A sheet of 1T-SnSe2 (P-3m1) (3 layers) was studied in PBE+D3, where its cleavage energy equals 0.33 J m⁻².
Within PBE+D3, a sheet of rhombohedral Sb2Se3 (R-3m) (1 layer) is found to have a cleavage energy of 0.36 J m⁻².
A sheet of WSSe (#160) (2-layer stack) was studied in PBE+D3(BJ), where its cleavage energy equals 0.64 J m⁻².
Within PET-OMat-S+D3(BJ) (machine-learned potential), a sheet of CuTe₂Cl (#14) (3-layer stack) is found to have a cleavage energy of 0.48 J m⁻².